formula & space group & system & method & result \\
\hline
Ge4 Ni2 Pd1 Pt1 & Pm, no. 6 & +0.75% biaxial strain in the (001) plane & MACE-MPA-0 (machine-learned potential) & ΔE vs. the undeformed cell 0.887 meV atom⁻¹; average of the two in-plane principal stresses (tension taken as positive) 1.230 GPa \\
Ce2 Hf1 O6 & Immm, no. 71 & +2% uniaxial strain along [100] & DFT (PBEsol) & distance from oxygen to the furthest atom in its first coordination sphere 2.823 angstrom; strain averaged over the two transverse directions -0.644 % \\